Simulation summary

Calculations on the gas-phase protolysis SiCl(CH3)3 + PH3 → CH3Si(CH3)2PH2 + HCl with ωB97X-D3(BJ) yield a S(TS) − ΣS(isolated starting reactants) at 298 K and 1 bar for step 1 of 2 on the singlet path of -153.9 J/(mol K) and a ΔE_ZPE (separated reactants → transition state of singlet step 1 of 2) of 8.6 kJ mol⁻¹. Calculations on C on Si's site next to Te on Si's site in diamond cubic Si in Fd-3m (net spin 1 μB at charge +1 and 0 μB at charge 0) with HSE06 + one-dimensional multiphonon theory (remark: other routes probably dominate; such values missed their lab check badly, and real capture can be far faster) yield a σ_p(T = 300 K) for direct multiphonon capture of a hole at a defect of charge 0 of 9.2e-18 cm², a σ_p(T = 150 K) for direct multiphonon capture of a hole at a defect of charge 0 of 2.9e-18 cm², a σ_p(T = 450 K) for direct multiphonon capture of a hole at a defect of charge 0 of 2.8e-17 cm², a direct multiphonon rate coefficient for hole capture at T = 300 K into the defect with initial charge q = 0 of 1.4e-10 cm³/s and an activation energy of the hole capture cross section near 300 K for charge state 0 of 0.06 eV. With PBEsol on HSE06 geometries, we obtain for Ag on Mg's site in MgO in Fm-3m (charge +1, spin 1, about Oh symmetry, nucleus: Ag with 6 O at 2.15 Å, part of the defect and with the most spin) (remark: transition-metal guests' couplings missed their lab check; the orbital term is left out, and may be large) an anisotropic ¹⁰⁷Ag hyperfine constant b (A_∥ = a + 2b) of 0.00 MHz. Calculations on the O vacancy in TiN(001)/a-Al2O3/TiN(001) (3.5 Å from the electrode's outer plane at interface 2, in the amorphous Al2O3, at a site bonded to 3 Al, 8.6×10¹³ per cm²) with r2SCAN (remark: one site in one model; not checked against measurements) yield a ΔE for O scavenging from this site into an inner N site of the electrode, displaced N towards or into the interface (negative if favourable) of 6.01 eV.